r²SCAN+rVV10 run on amorphous Si₃N₄ surface with 4.3 NH₂ nm⁻² and 4.3 NH nm⁻², reaction hexyne → C6H10* (in which the surface's Si-N bond parts; hexyne = 3-hexyne), surface cell area 1.16 nm² (remark: this method missed its lab check on barriers; its edge-sharing tetrahedra may be unusually reactive; one patch of a glass that a learned potential made; the adsorbed and transition states count from slightly different forms of the surface; the reference surface relaxed to a lower form; the slab has a lower form; the surface rearranged as it relaxed) finished: activation barrier (from the adsorbed state) = 2.00 eV
r²SCAN-D4/SMD//B3LYP-D4 run on aqueous-phase breaking of the Si-Cl bond of SiCl₃-Cl by the F⁻ ion, associative pathway, 3 additional explicit waters, etchant concentration 1 mol/L (remark: this method missed its lab check) finished: Gibbs energy of the reactant complex relative to the separated reactants (25 °C) = 38.2 kJ/mol, Gibbs energy of the intermediate relative to the separated reactants (adduct, 25 °C) = -32.0 kJ/mol, Gibbs energy of the second transition state relative to the separated reactants (Si-Cl breaks, 25 °C) = -19.4 kJ/mol, Gibbs energy of the product complex relative to the separated reactants (25 °C) = -75.4 kJ/mol
LAK on r²SCAN geometries run on amorphous Ga2O3, Ga atom (with a share of the trapped electrons; neighbours O at 1.86, 1.89 and 1.94 Å; nearest metal Ga at 2.41 Å; 3.6 Å from the defect) at an O vacancy holding one H (charge -1; as H on metal; the missing O was bonded to 4 Ga; nearest metals Ga at 1.9 Å, Ga at 2.1 Å, Ga at 2.2 Å, Ga at 2.3 Å and Ga at 3.2 Å) (remark: such values missed their lab check; a learned potential made the glass; metals trap two of the electrons, and in HSE06 such forms are almost never as stable as charge +1) finished: quadrupole coupling C_Q of ⁷¹Ga = 21.6 MHz, field-gradient asymmetry η = 0.56
r²SCAN run on oxygen interstitial (O_i) in amorphous In-Ga oxide with In:Ga = 3:1, charge -2, as an oxide ion, with O bonded to Ga at 1.97 Å, Ga at 2.00 Å, In at 2.16 Å, In at 2.47 Å (remark: a learned potential made the glass) finished: highest harmonic wavenumber of the defect's atoms, with the host held = 534 cm-1, Bader charge of that O = -1.34 e
LAK on r²SCAN geometries run on amorphous In-Ga-Zn-O (In:Ga:Zn = 5:1:3), Ga atom (bonded to 4 O; 2.64 Å from the defect) at interstitial H (charge -1; as H on metal; nearest metals In at 1.8 Å, Ga at 2.0 Å, Ga at 2.6 Å, Zn at 2.8 Å and In at 3.4 Å) (remark: such values missed their lab check; a learned potential made the glass; usually not the lowest form at this charge) finished: quadrupole coupling C_Q of ⁷¹Ga = -11.1 MHz
LDA on r²SCAN+rVV10 geometries run on a shorted capacitor of polar (Pca21) Hf0.5Zr0.5O2 (001) between W(110) electrodes, 8 cation planes thick, ordered alloy, bcc W strained to fit the film, abrupt single-domain model, polarization counted from cubic fluorite, with Al in place of all the outermost cations and 1/2 O removed for each outermost cation at its top interface (remark: not checked against measurements) finished: difference between the polarities in the two interfaces' mean electron barrier (polarized up minus down) = -0.59 eV, energy difference between the polarities (polarized up minus down) = -0.44 J/m²
r²SCAN run on IrAl (1 0 0) surface (space group Pm-3m), asymmetric 17.9 Å slab cleaved across an interlayer gap of 1.50 Å to expose aluminum and iridium faces, positions optimized in the 1×1 cell, iridium face, Ir atom nearest the vacuum finished: outward displacement from the bulk site = -0.17 Å, lateral displacement from the bulk site = 0.00 Å, Bader charge = -1.44 e, shortest Ir-Al distance = 2.454 Å
B2GP-PLYP-D3(BJ)//ωB97X-D3(BJ) run on the gas-phase dissociation AlEt3 → AlEt2 + C2H5 (remark: not checked against measurements) finished: bond dissociation energy at 0 K = 3.20 eV